DFT results

crystal; symmetry; case; functional; remark; substitution energy [eV]
BiLa4As2Se; P2/m; Mn_Bi center, 1/4 substitution; DFT (PBEsol); -; 4.4
InPt4La2Si3; C222; Zn_Si center (4-fold site), 1/9 substitution; r2SCAN meta-GGA; -; 0.0
Sn7Pd4Sr3; P-1; Au_Pd center (5-fold site), 1/8 substitution; BEEF-vdW; doubtful: it includes the strain energy of another functional's geometry; 0.4
Ag2Pd7Ba3; C2/m; Zn_Ag center, 1/6 substitution; DFT (PBEsol); -; -0.6
HfPbO3; R3c; Ag_Pb center, 1/6 substitution; vdW-DF-cx; doubtful: it includes the strain energy of another functional's geometry; 3.3
GaTa3C; Cmcm; Hf_Ta center (15-fold site), 1/18 substitution; GAM; doubtful: it includes the strain energy of another functional's geometry; -0.1
Ir2MnHf; Fm-3m; Ru_Ir center, 1/16 substitution; DFT (PBEsol); -; 0.3
Sn2InCu2Ag3; Pm; Cd_Ag center (next to 2 Ag, 4 Cu, 2 In and 3 Sn), 1/12 substitution; optB88-vdW; doubtful: it includes the strain energy of another functional's geometry; 0.1
β-As2Te3; R-3m; Nb_Te center (6-fold site), 1/21 substitution; PET-OMAD-S+D3(BJ) (machine-learned potential); -; 0.8
Mg2Sr3; P4/mbm; La_Sr center (14-fold site), 1/24 substitution; HSE06 hybrid DFT; -; 0.4
AlCuPt2; P4/mmm; Zn_Al center, 1/8 substitution; PET-OMAD-S (machine-learned potential); -; 1.2
Ag3NiCo4; Pmm2; Au_Ni center, 1/4 substitution; DFT (PBEsol); -; 0.0